According to transition-state theory on optB88-vdW//r2SCAN+rVV10, the reaction O-H* + RuCpEt(CO)2 → O-Ru(C5H5)(CO)2* + C2H6 (RuCpEt(CO)2 = dicarbonyl(cyclopentadienyl)(ethyl)ruthenium) on β-phase Si3N4(0001) covered by 6.0 OH and 6.0 NH per nm² (supercell area 1.50 nm², p_gas = 10 Pa) (remark: r2SCAN+rVV10 missed its lab check on sticking probabilities; the slab has a lower form) has an activation energy for reaction out of the adsorbed state from the Arrhenius equation at 250 °C of 1.18 eV, a log10 k_fwd (k_fwd in s⁻¹, adsorbed reactant) at 250 °C of 1.1, a log10 kr (reverse reaction, kr in s⁻¹) at 250 °C of -4.6 and a log10 of the reactive sticking coefficient at 250 °C of -9.6.

At the RPBE//rev-vdW-DF2 level, the BOC(CF3)(CHC(CF3)(O)) adsorbate on Ir(211) (remark: the same calculation in rev-vdW-DF2 missed its lab check) shows an E_f vs. BH3(g), H2O(g), CH4(g), HF(g) and H2(g) of 8.80 eV.

At the r2SCAN+rVV10 level, hydroxylated wurtzite ZnO(0001), with 5.6 bridging OH per nm², after adsorbing 7.4 HCl per nm² (1.08 nm² cell) (remark: a rebuilt layer, which a real surface needn't reach; from a provisional projection; the polar slab has an unscreened field) shows an average Zn-O back-bond ICOHP before surface modification (bonds that stay intact, surface Zn that receives 1 added Cl) of -1.85 eV and a ⟨ICOHP⟩ of intact Zn–O backbonds, after modification, surface Zn with 1 added Cl of -1.71 eV.

According to BEEF-vdW on rev-vdW-DF2 geometries, an ordered monolayer of the aminosilane C22H49NSi (O-H* + R-SiMe2(NMe2) → O-SiMe2R* + HNMe2, R = octadecyl) on 4H-SiC(0001), with one OH on each top Si atom (areal density 2.04 nm⁻², 1-molecule supercell) (remark: this kind of calculation missed its lab check; on the hexagonally stacked one of this polytype's two terraces; such changes were mostly too negative) has a WF shift vs. uncoated substrate (flat-band vacuum-level step) of 0.00 eV.

At the LAK ΔSCF on r2SCAN geometries level, the nearest metal to an H on metal at an O vacancy holding two H (charge +2) in low-density amorphous structure of InGaZnO4 at 4.75 grams per cubic centimetre (remark: not checked against measurements; a learned potential made the glass; without the cell's charged background, about 0.2 eV higher per unit of positive charge) shows an average Ga 2p chemical shift at 6 gallium sites from the mean gallium binding energy in the defect-free film of 0.59 eV, a Ga 2p CLS (min. of 6 Ga sites, site BE minus average Ga BE in the defect-free film) of 0.09 eV and a ΔBE(Ga 2p) relative to the Ga mean in the defect-free film (max of 6 Ga sites) of 1.23 eV.

At the r2SCAN level, Li_W at the unstable stacking fault along the 1/2[1-11] slip path on (110) in W (Im-3m, No. 229) shows a Bader charge of Li at the site nearest the fault plane of 0.82 e, a nearest-neighbour distance of Li at the site closest to the fault plane of 2.703 angstrom, a QTAIM charge of Li at a site remote from the fault of 0.83 e, a distance between Li and its closest neighboring atom, far from the fault of 2.75 angstrom and a V_rel (far from the fault) of -2.9 Å3.

At the harmonic transition-state theory on rev-vdW-DF2 level, the reaction SiH* → H* + Si* on Ru(0001) precovered with 11.8 O per nm² (1.02 nm² cell) (remark: this method missed its lab check on clean surfaces' barriers; the barrier may be too high, as the path starts above the reactants' lowest state) shows a lg(k_fwd/s⁻¹) at 200 °C of 7.5, a lg(k_fwd/s⁻¹) at 300 °C of 8.5, a lg(k_fwd/s⁻¹) at 400 °C of 9.3 and a log10 of the site-normalized backward rate constant in s⁻¹ at unit coverages, 300 °C of 11.6.

At the HSE06 ΔSCF on r2SCAN geometries level, the Zr–H complex (Zr_Hf–H_i) in baddeleyite-type HfO2 (charge +1, atom: Zr with 7 O at 2.04 to 2.30 Å, part of the defect) (remark: such values missed their lab check, which had only other elements) shows a Zr 3d binding energy minus that of zirconium substituting for hafnium in charge state 0 of 0.35 eV.

According to ωB97X-D3(BJ), gaseous SiFBrI2 (name: bromofluorodiiodosilane) has a ZPE correction of 0.180 eV, a lowest harmonic vibrational frequency of 78 cm-1 and a highest normal-mode frequency (harmonic) of 915 cm-1.

At the PBEsol level, migration of the Zr interstitial in c-BN (path: the lowest for long-range travel, charge +2) (remark: not checked against measurements) shows an activation barrier for hopping of 3.10 eV, a migration volume (positive if pressure raises the barrier) of -1.9 Å3, a dE_m/dε for in-plane biaxial strain, (001) plane (ε > 0 in tension, min. over orientations) of -44 meV/%, a highest slope of migration energy vs. tensile biaxial strain in the (001) plane among hop orientations of 165 meV/%, a lower limit over orientations of the slope of hopping barrier versus tensile strain, uniaxial loading along [110] of -100 meV/% and a max. dE_m/dε over orientations (uniaxial stress ∥ [110], tensile ε > 0) of 116 meV/%.

At the CCSD(T)//ωB97X-D3(BJ) level, the gas-phase dissociative ionization e⁻ + AsEt → As⁺ + C2H5 + 2 e⁻ (remark: not checked against measurements; an atom's spin-orbit lowering may be too small) shows a thermochemical threshold at 0 K of 11.94 eV.

At the PBE0-D3(BJ)//ωB97X-D3(BJ) level, the dissociative (e,2e) ionization of gas-phase WCl5(SH) to SH⁺ and neutral WCl5 (remark: not checked against measurements) shows a thermochemical threshold at 0 K of 11.80 eV.

According to PBEsol ΔSCF on r2SCAN+rVV10 geometries, an N atom (bonded to 2 H and C, and to Ga of the surface; donating an H bond to N) of intact adsorbed aniline on clean (10-10) surface of GaN (θ = 1.01 nm⁻²) (remark: not checked against measurements) has a N 1s core-level shift with respect to N bound to 2 H and C in gaseous aniline of 0.42 eV.

According to rev-vdW-DF2 on r2SCAN+rVV10 geometries, Pb/h-BN free-standing monolayer with a pentagon-heptagon grain boundary, tilt angle 21.8°, homoelemental B-B bonds (one Pb atom) (remark: not checked against measurements; assumes that the spin changes freely) has a penetration barrier from above, relative to the landing site of 6.93 eV and an out-of-plane diffusion barrier across the sheet from the bottom side, from the landing site of 6.89 eV.

According to r2SCAN-D4//ωB97X-D3(BJ), gaseous Re(OH)2 (name: dihydroxorhenium) (remark: not checked against measurements; includes a large, rough spin-orbit shift; a ground state's spin is unsure) has a vertical ionization potential of 7.96 eV and an electron affinity (adiabatic) of 0.77 eV.

According to r2SCAN ΔSCF on r2SCAN+rVV10 geometries, a surface Cu atom (bonded to 9 Cu, and to Mo of the adsorbate; 0.1 Å below the adsorbate-free surface's top heavy atom; one of 2 alike) beside the adsorbed product of the step MoO2Cl* → MoO2* + Cl* (earlier: MoO2Cl2 dissociates at its bond to Cl) on bare Cu(111) surface (θ = 1.14 nm⁻²) (remark: its lab check passed, but had no case like this; the product may have lower forms) has a Cu 2p3/2 core-level binding energy relative to EF (calibrated against one experimental peak) of 932.99 eV, a Cu 2p3/2 BE shift from the substrate signal of 0.19 eV, an initial-state Cu 2p3/2 chemical shift referenced to the substrate signal of 0.30 eV and a final-state relaxation term in BE(Cu 2p3/2) − BE(substrate Cu 2p3/2) of -0.11 eV.